Simulation summary

| Compound | Symmetry | System | Method | ⁶⁹Ga quadrupolar coupling constant C$_{Q}$ [MHz] | Voronoi atomic spin population ρ [electrons] |
|---|---|---|---|---|---|
| wurtzite GaN | P6$_{3}$mc | cadmium replacing gallium (Cd$_\text{Ga}$), charge 0, spin 1/2, about Cs symmetry, nucleus: Ga with 4 N at 1.92 to 1.96 Å, 5.17 Å from the atom with the most spin, mean of 2 alike | DD-PBE0 on HSE06 geometries | -6.96 | 0.003 |
| monoclinic Ga$_{2}$O$_{3}$ | - | calcium-indium pair (Ca$_\text{Ga}$–In$_\text{Ga}$), charge 0, spin 1/2, on the Ga site with 6 O at a mean 2.00 Å and the Ga site with 6 O at a mean 2.00 Å, about C1 symmetry, nucleus: Ga with 6 O at 1.93 to 2.06 Å, 2.06 Å from the atom with the most spin | PBEsol on HSE06 geometries | 11.5 | -0.004 |